Formula & Symmetry & Method & Result \\
\hline
YCrI₆ & C2 & r2SCAN+U+rVV10 & μ_Cr 3.20 μB \\
double perovskite Sr₂FeReO₆ & I4/m & r²SCAN & μ_Fe 3.73 μB; μ_Re -0.68 μB \\